Computed values

CdGeIn2O5 in P3m1, on the lattice of CdGeGa2O5 by TASK => electron effective mass 0.27 electron masses
Zn3STe2 in P3m1, no. 156, uniaxial ε_[1-100] = +1%, ε⊥ = 0 by r2SCAN => electron effective mass 0.17 electron masses
CaSrRb2AsP in Pm, no. 6 by TM => electron effective mass 0.25 electron masses
AlInCu2S2Se2 in P1, no. 1, pressure: 6 GPa by r2SCAN => electron effective mass 0.17 electron masses
B3N2P in Fmm2 by rev-vdW-DF2 (remark: doubtful: the gap is so narrow that the bands may be inverted) => electron effective mass 0.45 electron masses
MgGaF5 in C2/c, -3.6% biaxial strain in the (100) plane, other dimensions held by r2SCAN => electron effective mass 0.58 electron masses
Cs2SiF6 in Fm-3m, no. 225 by r2SCAN => electron effective mass 0.52 electron masses
P4SeO7 in P-1, no. 2 by rev-vdW-DF2 => electron effective mass 1.17 electron masses
C4S6 in P21/c by PBEsol+D3(BJ) (remark: doubtful) => electron effective mass 1.60 electron masses
C20H17ClN2O4 in P1, no. 1, pressure: 4.5 GPa by rVV10 (remark: doubtful: the result may have an error that comes from the set-up or the analysis) => electron effective mass 3.67 electron masses
W3MoO12 in I4mm, at 6 GPa by HSE06 (remark: doubtful) => electron effective mass 0.27 electron masses
C7H10O5 in P21 by GLLB-SC => electron effective mass 4.76 electron masses
Pb4SSe2Te in C2/m, no. 12, under biaxial strain of +1.5% in the (001) plane, other dimensions fixed by r2SCAN (remark: doubtful) => electron effective mass 0.16 electron masses
Ca4Hf3O10 in I4/mmm by r2SCAN => electron effective mass 0.54 electron masses
CdZnS4 in P21/c, no. 14 by PBEsol (remark: doubtful) => electron effective mass 0.51 electron masses
Pb2Sn2SSe3 in P3m1, no. 156, pressure: 3 GPa by r2SCAN (remark: doubtful) => electron effective mass 0.21 electron masses
Zn5Sn2S7 in R3m, no. 160 by HSE06 (remark: doubtful: the gap is so narrow that the bands may be inverted) => electron effective mass 0.88 electron masses
SnTeS4 in P2/m, no. 10, +3% shear deformation between [100] and [010] by r²SCAN+D3(BJ) => electron effective mass 0.43 electron masses
C6H18AlCl3N2 in Pnma, -1% uniaxial strain along [100] by HSE06+D3 => electron effective mass 1.15 electron masses
InZnKCl6 in P312, no. 149 by r2SCAN => electron effective mass 0.72 electron masses
AlGa7S8 in P3m1, no. 156, (0001) in-plane biaxial strain of -1% by HSE06+D3 => electron effective mass 0.73 electron masses
NbAlLu2O7 in Cm, no. 8, (001) in-plane biaxial strain of +0.8% by PBEsol (remark: doubtful) => electron effective mass 2.69 electron masses
Sn2MgI6 in C2/m, no. 12 by GLLB-SC => electron effective mass 0.47 electron masses
AlGa4CuTe8 in P-42m, no. 111 by TASK (remark: doubtful) => electron effective mass 0.22 electron masses